Simulation summary

crystal & space group & case & theory & remark & ΔE$_{sub}$ [eV] \\
\hline
GaAl$_5$As$_6$ & P3m1, No. 156 & substitutional In impurity at the Al site (InAl) (site 4 of 5), 1 in 15 & r²SCAN+D3(BJ) & doubtful: it includes the strain energy of another functional's geometry & 0.55 \\
HfSSe & P3m1 & Te substituting for S (site 3 of 3), 1 in 12 & r²SCAN+rVV10 & doubtful: it includes the strain energy of another functional's geometry & 1.46 \\